First-principles data

| compound | case | functional | remark | energy change from the stoichiometric interface (relative to O2 and F2 at 0 K, uncorrected) [eV per O replaced] |
|---|---|---|---|---|
| shorted FeCAP made of (001)-oriented Pca21 Hf<sub>0.5</sub>Zr<sub>0.5</sub>O<sub>2</sub> and (100)-oriented, oxygen-terminated RuO<sub>2</sub> electrodes | 8 cation planes thick, ordered alloy, rutile RuO2 strained to fit the film, abrupt single-domain model, polarization counted from cubic fluorite, with 1/2 O removed and 1/2 F added for each outermost cation at its top interface, polarized away from the top interface | spin-polarized r²SCAN+rVV10 on geometries relaxed without spin | not checked against measurements; an energy is sensitive to spin; the reference film became distorted at an interface; includes any change in the interface's reconstruction | -1.84 |